| formula | symmetry | theory | work function [eV] |
|---|---|---|---|
| PaCaSb2(110) slab | No. 123 | r2SCAN | 3.93 |